Computed values

crystal & space group & method & shear modulus [GPa] & Young modulus [GPa] \\
\hline
CaLaN$_4$ & P4/mmm & DFT-r2SCAN & 37 & 100 \\
rock-salt scandium monoarsenide & Fm-3m & DFT-r2SCAN & 61 & 150 \\
WRh$_5$ & Cmmm & DFT-r2SCAN & 160 & 406 \\
TaSe & R-3m & r²SCAN+D4 & 24 & 63 \\